Computed values

Task: estimate the r2SCAN on HSE06 geometries result for C on the O site paired with Nb on the Zr site in monoclinic zirconium oxide [P2_1/c] (charge -2, spin 1/2, on the O site with 4 Zr at a mean 2.21 Å, about C1 symmetry, nucleus: O with 3 Zr at 2.13 to 2.17 Å and 1 Nb at 2.33 Å, 2.33 Å from the atom with the most spin) (remark: in a test radical the isotropic part was over 25% off the all-electron value).
Answer: isotropic part of the ¹⁷O hyperfine tensor -4.14 MHz and uniaxial hyperfine constant b of the oxygen-17 nucleus (A∥ = a + 2b) -1.77 MHz

Task: estimate the DD-PBE0 on HSE06 geometries result for Cl on the O site paired with Ge on the Al site in α-aluminium oxide [R-3c] (charge +1, spin 1/2, about C1 symmetry, nucleus: O with 3 Al at 1.86 to 1.97 Å and 1 Ge at 2.21 Å, 2.21 Å from the atom with the most spin) (remark: this charge is never the stable one).
Answer: isotropic part of the ¹⁷O hyperfine tensor -34.5 MHz, uniaxial hyperfine constant b of the oxygen-17 nucleus (A∥ = a + 2b) -8.45 MHz and Voronoi spin population of the atom 0.051 electrons

Q: What does PBEsol on HSE06 geometries give for La on the Hf site paired with interstitial Li in monoclinic hafnium dioxide [P2_1/c] (charge +1, spin 1/2, about C1 symmetry, nucleus: O with 3 Hf at 2.03 to 2.13 Å, 2.74 Å from the atom with the most spin)?
A: The isotropic part of the ¹⁷O hyperfine tensor is -2.64 MHz, the uniaxial hyperfine constant b of the oxygen-17 nucleus (A∥ = a + 2b) is -5.65 MHz and the Voronoi spin population of the atom is 0.034 electrons.

Q: What does DD-PBE0 on HSE06 geometries give for Be on Ga's site next to In on Ga's site in beta-Ga2O3 [C2/m] (charge 0, spin 1/2, on the Ga site with 4 O at a mean 1.84 Å and the Ga site with 6 O at a mean 2.00 Å, about C1 symmetry, nucleus: O with 3 Ga at 1.85 to 1.94 Å, 2.77 Å from the atom with the most spin)?
A: The isotropic part of the ¹⁷O hyperfine tensor is -3.77 MHz, the uniaxial hyperfine constant b of the oxygen-17 nucleus (A∥ = a + 2b) is -3.85 MHz, the ¹⁷O quadrupolar coupling constant CQ is 6.90 MHz and the Voronoi spin population of the atom is 0.019 electrons.